We ran PBEsol ΔSCF on r²SCAN geometries on Ag in an interstitial position in α-Al2O3 (charge +1, atom: Ag with 6 O at 2.17 to 2.18 Å and 2 Al at 2.25 to 2.26 Å, part of the defect) (remark: such values missed their lab check, which had only other elements; metastable, as the same atoms form a lower defect) and found that its Ag 3d core-level shift with respect to Ag_Al in the -2 charge state is 2.80 eV.